We ran r²SCAN+rVV10 with HSE06 band edges on a Vac_{As} center in MgSnAsP [I2_12_12_1] and found that its ZPL energy for hole capture by the -1 charge state is 0.86 eV, its relaxation energy for hole capture in charge state -1 is 0.26 eV, its average phonon energy ⟨ħω⟩ for hole trapping at a defect of charge -1 is 17 meV, its S (Huang–Rhys, lower bound) for h⁺ capture at q = -1 is 15.9, its classical barrier for nonradiative hole capture in charge state -1 is 0.34 eV and its photoluminescence peak energy for radiative recombination of a valence-band hole with the defect in charge state -1 is 0.60 eV.